Calculated properties

compound & symmetry & system & measured & theory & result \\
\hline
GdS2 & P2_1/c & at 600 K & - & DFT-r2SCAN & lattice contribution to the thermal conductivity 1.5 W/mK; lattice thermal conductivity κl in the absence of isotopic disorder 1.5 W/mK; κph with boundary scattering for 100 nm grains 1.2 W/mK; lattice thermal diffusivity 0.75 mm²/s; CV/V 1.95 MJ/(m³ K); heat-capacity-weighted anharmonic linewidth-to-frequency ratio in percent 4.4 \\
Sr2LaCu2GaO7 & Ima2 & at 300 K & - & DFT-r2SCAN & a-axis lattice thermal conductivity 2.4 W/mK; κL,b 2.8 W/mK; κ_lat (c axis) 3.8 W/mK \\
K3PS4 & Pnma & at 300 K & - & r2SCAN+rVV10 & lattice contribution to the thermal conductivity 0.61 W/mK; lattice thermal conductivity κl in the absence of isotopic disorder 0.61 W/mK; κph with boundary scattering for 100 nm grains 0.56 W/mK; lattice thermal diffusivity 0.43 mm²/s; CV/V 1.41 MJ/(m³ K); heat-capacity-weighted anharmonic linewidth-to-frequency ratio in percent 5.1 \\
AlH3 & Pnnm & at 300 K & - & DFT-r2SCAN & lattice contribution to the thermal conductivity 15 W/mK; lattice thermal conductivity κl in the absence of isotopic disorder 15 W/mK; κph with boundary scattering for 100 nm grains 8.6 W/mK; lattice thermal diffusivity 8.5 mm²/s; CV/V 1.74 MJ/(m³ K); heat-capacity-weighted anharmonic linewidth-to-frequency ratio in percent 2.8 \\
CuNbO3 & P2_1/c & at 300 K & - & DFT-r2SCAN & lattice contribution to the thermal conductivity 3.3 W/mK; lattice thermal conductivity κl in the absence of isotopic disorder 3.3 W/mK; κph with boundary scattering for 100 nm grains 2.9 W/mK; lattice thermal diffusivity 1.1 mm²/s; CV/V 3.00 MJ/(m³ K); heat-capacity-weighted anharmonic linewidth-to-frequency ratio in percent 3.7 \\
tellurite (TeO2) & - & at 300 K & TeO2 (paratellurite, P41212): thermal conductivity = 3 W/(m K) (in the basal plane), thermal conductivity = 3 W/(m K) (single crystal) & r2SCAN+rVV10 & a-axis lattice thermal conductivity 3.8 W/mK; κL,b 6.8 W/mK; κ_lat (c axis) 1.4 W/mK \\
ZnTaNbO6 & P2_12_12 & at 300 K & - & DFT-r2SCAN & a-axis lattice thermal conductivity 4.8 W/mK; κL,b 2.9 W/mK; κ_lat (c axis) 3.3 W/mK \\
CsYbCoS3 & Cmcm & at 300 K & - & r2SCAN+rVV10 & lattice contribution to the thermal conductivity 2.3 W/mK; lattice thermal conductivity κl in the absence of isotopic disorder 2.4 W/mK; κph with boundary scattering for 100 nm grains 1.8 W/mK; lattice thermal diffusivity 1.6 mm²/s; CV/V 1.50 MJ/(m³ K); heat-capacity-weighted anharmonic linewidth-to-frequency ratio in percent 1.4 \\
SnGeO4 & Cmmm & at 300 K & - & DFT-r2SCAN & lattice contribution to the thermal conductivity 33 W/mK; lattice thermal conductivity κl in the absence of isotopic disorder 35 W/mK; κph with boundary scattering for 100 nm grains 18 W/mK; lattice thermal diffusivity 12 mm²/s; CV/V 2.78 MJ/(m³ K); heat-capacity-weighted anharmonic linewidth-to-frequency ratio in percent 1.1 \\
BaTe3O7 & P2_1/c & at 300 K & - & DFT-r2SCAN & lattice contribution to the thermal conductivity 1.0 W/mK; lattice thermal conductivity κl in the absence of isotopic disorder 1.0 W/mK; κph with boundary scattering for 100 nm grains 0.95 W/mK; lattice thermal diffusivity 0.52 mm²/s; CV/V 1.99 MJ/(m³ K); heat-capacity-weighted anharmonic linewidth-to-frequency ratio in percent 3.9 \\
Dy2O3 & P-3m1 & at 300 K & - & DFT-r2SCAN & a-axis lattice thermal conductivity 6.0 W/mK; κL,b 6.0 W/mK; κ_lat (c axis) 5.6 W/mK \\
BaPt(AsO4)2 & P-3 & at 300 K & - & DFT-r2SCAN & lattice contribution to the thermal conductivity 2.1 W/mK; lattice thermal conductivity κl in the absence of isotopic disorder 2.1 W/mK; κph with boundary scattering for 100 nm grains 1.7 W/mK; lattice thermal diffusivity 0.96 mm²/s; CV/V 2.17 MJ/(m³ K); heat-capacity-weighted anharmonic linewidth-to-frequency ratio in percent 3.5 \\
SnF4 & I4/mmm & at 600 K & - & r2SCAN+rVV10 & a-axis lattice thermal conductivity 3.8 W/mK; κL,b 3.8 W/mK \\
CsTmS2 & R-3m & at 600 K & - & r2SCAN+rVV10 & a-axis lattice thermal conductivity 2.1 W/mK; κL,b 2.1 W/mK; κ_lat (c axis) 1.4 W/mK \\
ScSe2 & C2/m & at 600 K & - & DFT-r2SCAN & a-axis lattice thermal conductivity 1.4 W/mK; κL,b 3.6 W/mK; κ_lat (c axis) 3.2 W/mK \\
MgCoTeO6 & P-31c & at 300 K & - & r2SCAN+U & lattice contribution to the thermal conductivity 8.0 W/mK; lattice thermal conductivity κl in the absence of isotopic disorder 8.1 W/mK; κph with boundary scattering for 100 nm grains 5.4 W/mK; lattice thermal diffusivity 2.9 mm²/s; CV/V 2.79 MJ/(m³ K); heat-capacity-weighted anharmonic linewidth-to-frequency ratio in percent 1.6 \\